{"compound": "gallium aluminum phosphide (GaAl2P3)", "space_group": "P3m1", "method": "GGA-PBEsol", "volume [Å³ per atom]": 20}
{"compound": "Pd2SeS3", "space_group": "P21", "method": "r²SCAN+rVV10", "volume [Å³ per atom]": 20}
{"compound": "cadmium selenide (CdSe)", "space_group": "R-3m", "method": "HSE06+D3", "theoretical smallest direct gap [eV]": 1.343, "shear modulus (Hill average) [GPa]": 11.30, "Young's modulus (Hill average) [GPa]": 29.45, "elastic constant C11 [GPa]": 75.06, "elastic constant C12 [GPa]": 37.42, "elastic constant C13 [GPa]": 7.38, "experiment": "CdSe (P63mc): band gap = 1.7 eV (bulk), shear modulus = 15.3 GPa, Young's modulus = 42 GPa"}
{"compound": "Ti6Al2O", "space_group": "P-3m1", "method": "vdW-DF3-opt1", "volume [Å³ per atom]": 15}
{"compound": "gold germanide (Au2Ge)", "space_group": "Fm-3m", "method": "SCAN", "volume [Å³ per atom]": 19}
{"compound": "barium lanthanum niobium oxide (BaLa2Nb2O9)", "space_group": "I4/mmm", "method": "TASK", "remark": "doubtful", "hole mass (harmonic mean over directions) [m_e]": 2.411}
{"compound": "intermetallic ScV2", "space_group": "P6/mmm", "method": "GW (G0W0@PBEsol)", "theoretical band gap [eV]": 0.0}
{"compound": "Fe6Al5Ge", "space_group": "Cmmm", "method": "SOGGA", "density of states within about 0.4 eV of the Fermi level [states/eV per atom]": 1.069, "spin polarisation near the Fermi level [%]": -48.50, "largest spin moment on one atom [μB]": 0.710}
{"compound": "LiScTaCoCu2Al3", "space_group": "Pm", "system": "+0.8% biaxial strain in the (001) plane", "method": "GGA-PBEsol", "density of states within about 0.2 eV of the Fermi level [states/eV per atom]": 0.711, "energy relative to the unstrained cell [meV/atom]": 0.855, "mean in-plane stress, positive in tension [GPa]": 1.069}
{"compound": "post-perovskite Fe2O3", "space_group": "Cmcm", "system": "+1.2% biaxial strain in the (010) plane", "method": "rigid-ion Morse (force field)", "energy relative to the unstrained cell [meV/atom]": 3.572, "mean in-plane stress, positive in tension [GPa]": 5.245}
{"compound": "copper gallium germanide (Cu12Ga3Ge)", "space_group": "Fmm2", "system": "+0.5% biaxial strain in the (100) plane", "method": "MACE-MPA-0 (machine-learned potential)", "energy relative to the unstrained cell [meV/atom]": 0.410, "mean in-plane stress, positive in tension [GPa]": 1.024}
{"compound": "Sr2SbI", "space_group": "R-3m", "method": "r2SCAN meta-GGA", "mean electron effective mass [electron masses]": 0.40}
{"compound": "nickel silicide (NiSi)", "space_group": "C2/m", "method": "r2SCAN meta-GGA", "density [g/cm³]": 6.078, "mean distance to the nearest neighbour [Å]": 2.315, "lattice constant a [Å]": 11.12, "lattice constant b [Å]": 3.689, "lattice constant c [Å]": 4.741, "β of the conventional cell [°]": 102.8, "experiment": "NiSi (Pnma): density = 5.93 g/cm³"}
{"compound": "Zn5SeTe4", "space_group": "Cm", "system": "+3% uniaxial strain along [001], other dimensions held", "method": "HSE06 hybrid DFT", "theoretical smallest direct gap [eV]": 1.900}
{"compound": "lanthanum cobalt copper silicide (La2CoCuSi4)", "space_group": "Amm2", "method": "revTPSS", "density of states within about 0.2 eV of the Fermi level [states/eV per atom]": 0.439}
{"compound": "MgHg3Se3Te", "space_group": "P3m1", "method": "r2SCAN meta-GGA", "formation energy [eV per atom]": -0.5}
{"compound": "TeAsI", "space_group": "P3m1", "method": "PET-MAD-S 1.6+D3(BJ) (machine-learned potential)", "volume [Å³ per atom]": 32}
{"compound": "C17H22B10", "space_group": "P-1", "method": "HSE06+D3(BJ)", "remark": "doubtful", "mean electron effective mass [electron masses]": 5.23}
{"compound": "Ag5Ge", "space_group": "C2/m", "method": "PET-MAD-S 1.6 (machine-learned potential)", "formation energy [eV per atom]": 0.1}
{"compound": "scandium aluminum nitride (ScAl3N4)", "space_group": "P-43m", "method": "r²SCAN0", "theoretical smallest direct gap [eV]": 5.971}
{"compound": "SbGaF6", "space_group": "R-3", "method": "GGA-PBEsol", "volume [Å³ per atom]": 15}
{"compound": "mercury zinc sulfide (Hg2Zn3S5)", "space_group": "R3m", "method": "mBEEF", "remark": "doubtful: it includes the strain energy of another functional's geometry", "formation energy [eV per atom]": -0.6}
{"compound": "BeAg2SnS4", "space_group": "I-42m", "method": "HSE06 hybrid DFT", "remark": "doubtful: it includes the strain energy of another functional's geometry", "formation energy [eV per atom]": -0.5}
{"compound": "intermetallic TaMoCo8Al2", "space_group": "P3m1", "method": "DFT-LDA", "remark": "doubtful: it includes the strain energy of another functional's geometry", "formation energy [eV per atom]": -0.2}